At the r2SCAN level, a complex of Al substituting for Si and Sc substituting for Si (Al_Si–Sc_Si) in 4H-SiC (energetically preferred configuration in each charge state) (remark: the spin is unsure; not checked against measurements) shows an Ω_rel at q = 0 of 12.6 Å^3, a slope of the defect formation energy versus biaxial strain in the (001) plane (tensile positive) for charge state 0 of -367 meV/%, a strain sensitivity of the defect formation energy under [100] uniaxial tensile stress, signed minimum over orientations (q = 0) of -163 meV/% and a strain sensitivity of the defect formation energy under [100] uniaxial tensile stress, signed maximum over orientations (q = 0) of -139 meV/%.